{"compound": "In₄Te₂SeS", "space_group": "Fmm2, No. 42", "system": "biaxially strained by +2% in the (010) plane", "method": "DFT (LDA)", "strain energy per atom [meV per atom]": 4.636, "direction-averaged in-plane stress σ_ip (positive for tension) [GPa]": 1.302}
{"compound": "YPbPS", "space_group": "P4/mmm, No. 123", "system": "+2.4% biaxial strain parallel to (001), zero out-of-plane strain", "method": "SevenNet-0 (machine-learned potential)", "strain energy per atom [meV per atom]": 15.75, "direction-averaged in-plane stress σ_ip (positive for tension) [GPa]": 4.046}
{"compound": "ordered Ge₀.₃₇₅Si₀.₆₂₅", "space_group": "P3m1, No. 156", "system": "biaxially strained by -1% in the (0001) plane", "method": "GFN1-xTB (tight binding)", "strain energy per atom [meV per atom]": 2.493, "direction-averaged in-plane stress σ_ip (positive for tension) [GPa]": -1.775}
{"compound": "NaNbO₃", "space_group": "R3m, No. 160", "system": "biaxially strained by +0.8% in the (0001) plane", "method": "DFT-PBEsol", "strain energy per atom [meV per atom]": 1.147, "direction-averaged in-plane stress σ_ip (positive for tension) [GPa]": 2.169}